Calculated properties

compound	space group	case	functional	result
LaMn4Si2	P42/mnm	no spin	r2SCAN meta-GGA	volume 14.4 Å³/atom
MgCoGa	No. 91	double counting: fixed, bands: pbesol, kelvin: 600	PBEsol+DMFT at 600 K with a fixed double counting, paramagnetic	paramagnet's gap by DMFT 0.0 eV; mass enhancement by DMFT 1.63; electronic heat capacity coefficient γ by DMFT, per formula unit 12.1 mJ/(mol K²); paramagnet's largest lasting local moment along one axis by DMFT 0.41 μB; largest instantaneous local moment along one axis by DMFT 1.41 μB
InAl₃As₄	No. 215	-	r2SCAN meta-GGA	electronic permittivity by r2SCAN 8.98
Ti4ZnGa5	P4/m	-	r2SCAN meta-GGA	volume 15.4 Å³/atom